First-principles data

| Compound | Symmetry | Case | Theory | Result |
|---|---|---|---|---|
| C10H16Ag2I4N4 | P-1 | holes | HSE06+SOC | maximum S²σ/τ at 300 K 5.6 ×10¹⁰ W/(m K² s); maximum S²σ/τ at 600 K 8.1 ×10¹⁰ W/(m K² s); maximum S²σ/τ at 900 K 8.4 ×10¹⁰ W/(m K² s) |
| PdTiTeO6 | P-31c | at 600 K | r2SCAN | frequency at which the normalised accumulated lattice thermal conductivity for 100 nm crystallites reaches 50% 75 cm⁻¹; frequency at which the normalised accumulated lattice thermal conductivity for 100 nm crystallites reaches 90% 225 cm⁻¹ |
| CuInCr4S8 | F-43m | - | r2SCAN and PBEsol+U | optical dielectric constant 10.8; lattice contribution to the static dielectric constant 2.26; refractive index 3.28; birefringence magnitude 0.000; reflectance in the transparent region below the gap 0.284; electronic polarisability 46.7 Å³ per formula unit |
| BeSiP2 | I-42d | - | r2SCAN | vibrational Helmholtz free energy at 50 K 71 meV per atom; vibrational Helmholtz free energy at 100 K 70 meV per atom; vibrational Helmholtz free energy at 200 K 64 meV per atom; vibrational Helmholtz free energy at 298 K 51 meV per atom; vibrational Helmholtz free energy at 600 K -25 meV per atom; vibrational Helmholtz free energy at 1000 K -180 meV per atom |